Computed values

When Sr2SnO4 (space group Cmce) is calculated with LDA+U, the static k value is 21. We ran PBEsol on MoO<sub>6</sub>Sr<sub>2</sub>W (space group P-1) and found that its a-axis lattice constant is 5.596 Å, its lattice constant b is 5.596 Å, its unit cell dimension c is 5.597 Å, its volumetric mass density is 7.372 g cm⁻³ and its mean nearest-neighbor separation is 2.125 Å.